DFT results

Q: What does DFT-LDA give for Cs2ZnSeSO6 [No. 166] (+0.5% biaxial strain in the (0001) plane)?
A: The energy relative to the unstrained cell is 0.433 meV/atom and the mean in-plane stress, positive in tension is 0.860 GPa.

Q: What does MACE-MPA-0 (machine-learned potential) give for Pt3NiGeSi3 [No. 6] (-0.8% biaxial strain in the (001) plane)?
A: The energy relative to the unstrained cell is 1.372 meV/atom and the mean in-plane stress, positive in tension is -1.854 GPa.

Task: estimate the AM05 result for InGaN2 [No. 156] (+2.4% uniaxial strain along [0001]).
Answer: energy relative to the unstrained cell 6.160 meV/atom and uniaxial stress, positive in tension 6.240 GPa

Q: What does GGA-PBE give for La4Y2O9 [C2/m] (+2% biaxial strain in the (001) plane)?
A: The energy relative to the unstrained cell is 2.822 meV/atom and the mean in-plane stress, positive in tension is 1.424 GPa.